Calculated properties

* reaction Ru(EtCp)(dmpd)* → Ru(dmpd)* + (EtCp)* on Ru(10-15) precovered with 11.8 H per nm², 1.69 nm² cell, dmpd: 2,4-dimethylpentadienyl: rev-vdW-DF2 (remark: this method missed its lab check on clean surfaces' barriers; the barrier may be far too high, as the path may not begin at the reactant's lowest pose; DFT didn't follow the whole path; the clean surface's value is doubtful) ΔΔE_TS (covered − clean, each vs. gas phase) 3.14 eV